Calculated properties

compound, case, method, remark, molecular adsorption energy (negative if bound) [eV]
(-111) facet of monoclinic HfO2 bearing 2.3 terminal and 2.3 bridging hydroxyl (OH) groups per square nanometer, "tetrakis(dimethylamido)hafnium adsorbed, surface cell area 1.31 nm²", r²SCAN+rVV10, not checked against measurements, -3.12
a-Al2O3 slab with 7.2 surface OH per nm², "tetrakis(dimethylamido)molybdenum adsorbed on a full inhibitor layer of (dimethylamino)trimethylsilane (bound by SiMe3(NMe2) + H* → SiC3H9* + C2H7N; 2.7 per nm²), less one molecule per cell,, surface cell area 1.11 nm²", optB88-vdW//r²SCAN+rVV10, not checked against measurements; one patch of a glass that a learned potential made; the slab has a lower form, -1.18
bare C54 TiSi2(001) surface, "tricarbonyl(trimethylenemethane)ruthenium adsorbed on a full inhibitor layer of (dimethylamino)trimethylsilane (bound by SiMe3(NMe2) → SiC3H9* + C2H6N*; 1.3 per nm²), surface cell area 1.57 nm²", r²SCAN+rVV10, not checked against measurements; the slab has a lower form, -0.66
a-SiO2 slab with 4.1 surface OH per nm², "(tert-butylimido)tris(dimethylamido)tantalum adsorbed, surface cell area 1.45 nm²", optB88-vdW//r²SCAN+rVV10, not checked against measurements; one patch of a glass that a learned potential made; the slab has a lower form, -1.71
"OH- and NH-terminated β-Si3N4(0001) (6.0 OH/nm², 6.0 NH/nm²)", "HfCl4 adsorbed, surface cell area 1.50 nm²", ωB97M-V//r²SCAN+rVV10, not checked against measurements; includes a surface proton's move; the slab has a lower form, -1.65
"Si0.5Ge0.5(100), with OH on each dimer's Si and H on its Ge, on alternate sides of the row", "(dimethylamino)trimethylsilane adsorbed, surface cell area 1.22 nm²", ωB97M-V//r²SCAN+rVV10, not checked against measurements; one random arrangement of the alloy, -0.83
pristine Ru(0001), "tricarbonyl(trimethylenemethane)ruthenium adsorbed on a full inhibitor layer of ethanol (bound by EtOH → C2H5O* + ½ H2; 5.7 per nm²), surface cell area 1.57 nm²", optB88-vdW//r²SCAN+rVV10, not checked against measurements; it binds more strongly between the inhibitors, -0.57
pristine W(110), "H2O adsorbed on a full inhibitor layer of hexamethyldisilazane (bound by SiMe3(NHSiMe3) → Si2C6H18N* + ½ H2; 2.0 per nm²), surface cell area 1.48 nm²", r²SCAN+rVV10, this method missed its lab check on layers' densities and losses; includes a rearrangement of the surface; some of the layer's molecules broke further as it was packed, -0.69
bare TiN(100), "tricarbonyl(1,3-cyclohexadiene)ruthenium adsorbed on a full inhibitor layer of bis(dimethylamino)dimethylsilane (bound by SiMe2(NMe2)2 → SiC4H12N* + C2H6N*; 1.1 per nm²), 1.78 nm² cell", r²SCAN+rVV10, not checked against measurements, -0.97
pristine Mo(110), "(dimethylamino)dimethyl(octyl)silane adsorbed, surface cell area 1.54 nm²", optB88-vdW//r²SCAN+rVV10, not checked against measurements; crowded by its periodic images, -2.00
hydroxylated monoclinic ZrO2(-111) facet bearing 4.5 bridging OH groups per square nanometer, "RuO4 adsorbed, surface cell area 1.33 nm²", optB88-vdW//r²SCAN+rVV10, not checked against measurements; includes a rearrangement of the surface, -1.22
2×1-reconstructed Si(100) with both atoms of each dimer terminated by one H apiece, "butanethiol adsorbed, surface cell area 1.18 nm²", HSE06-D3(BJ)//r²SCAN+rVV10, not checked against measurements, -0.49
pristine Cu(111), "HfCl4 adsorbed on a full inhibitor layer of acetylacetone (enol) (bound by Hacac → C5H7O2* + ½ H2; 2.7 per nm²), surface cell area 1.48 nm²", rev-vdW-DF2//r²SCAN+rVV10, "not checked against measurements; the inhibitors move aside, over an unknown barrier", -1.73
"OH-covered Cu2O(100) (5.6 bridging OH per nm²), a model for native Cu oxide", "tricarbonyl(trimethylenemethane)ruthenium adsorbed on a full inhibitor layer of 3-hexyne (bound by hexyne + H* → C6H11*; 2.8 per nm²), surface cell area 1.43 nm²", HSE06-D3(BJ)//r²SCAN+rVV10, not checked against measurements, -0.49
"model of the native oxide film on cobalt, wurtzite CoO(0001) with bridging OH at a surface density of 5.7 nm⁻²", "H2O adsorbed on a full inhibitor layer of acetylacetone (enol) (bound by Hacac + OH* → C5H7O2* + H2O; 2.8 per nm²), surface cell area 1.40 nm²", rev-vdW-DF2//r²SCAN+rVV10, r2SCAN+rVV10 missed its lab check on layers' densities and losses; includes a rearrangement of the surface; this method nearly closes the oxide's gap, -1.07